{"formula": "LiLaYAuO6", "sg": "P21", "xc": "r2SCAN", "enthalpy of formation [eV/atom]": -2.30}
{"formula": "zinc silicon nitride", "sg": "I4̄2d", "case": "temperature: 300", "xc": "r2SCAN", "largest eigenvalue of κ_lat (r2SCAN, phonon BTE, T = 300 K) [W m-1 K-1]": 57.88, "mean κ_lat at 300 K with no phonon–isotope scattering (r2SCAN phonon BTE) [W m-1 K-1]": 56.70, "4-phonon to total scattering rate ratio for heat-carrying modes (phonon BTE, r2SCAN, 300 K) [%]": 3.6, "mean free path above which phonons carry half of the heat at 300 K (Boltzmann transport, r²SCAN) [nm]": 636.2, "phononic thermal conductivity κph parallel to the crystallographic a axis at 300 K from the BTE at the r2SCAN level [W m-1 K-1]": 52.30, "lattice thermal conductivity along the b axis at 300 K (BTE, r2SCAN) [W m-1 K-1]": 52.30}
{"formula": "ZrRu2", "sg": "P63/mmc", "case": "(21-30) surface", "xc": "r2SCAN", "surface energy per unit area [J/m^2]": 2.53}
{"formula": "CsInTe2", "sg": "I-4m2", "case": "carriers: both", "xc": "HSE06 with spin-orbit coupling where it matters, at 300 K", "conduction-band DOS effective mass from HSE06 [m₀]": 0.18, "hole density-of-states effective mass (HSE06) [m₀]": 0.95}
{"formula": "O₄Sr₃Y", "sg": "I4̄3m", "xc": "r²SCAN+rVV10", "calculated VBM–CBM gap [eV]": 0.00}
{"formula": "MgTiN2", "sg": "Fd-3m", "xc": "HSE06", "calculated smallest direct gap [eV]": 0.99}
{"formula": "CdGeRb₂Te₆Zn₂", "sg": "C2/c", "case": "(113̄) facet", "xc": "r2SCAN", "remark": "perhaps lowered by a distortion", "surface energy per unit area [J/m^2]": 0.29}
{"formula": "Ga₂Li₄Zn", "sg": "R3m", "xc": "r²SCAN, Reuss's bound at 300 K", "bulk modulus in the Reuss approximation at T = 300 K from the r2SCAN meta-GGA [GPa]": 38.4}
{"formula": "calcium neptunate", "sg": "C2/m", "xc": "r²SCAN+U", "compression modulus [GPa]": 135}
{"formula": "L12 LaPb₃", "sg": "Pm3̄m", "xc": "r2SCAN", "density [g/cc]": 10.43, "cohesive energy [eV/atom]": 3.65, "DOS at the Fermi level [per eV per atom]": 0.737}
{"formula": "trifluoramine oxide", "sg": "P2₁/c", "case": "(302̄) facet", "xc": "r²SCAN+rVV10", "surface energy per unit area [J/m^2]": 0.10}
{"formula": "gadolinium metaborate", "sg": "Cc", "xc": "r2SCAN", "highest magnetic moment on any atom [μ_B]": 6.86, "saturation magnetisation μ_0M_s [T]": 0.00, "FM stabilisation energy against the most favourable competing order [meV per magnetic atom]": -1.4}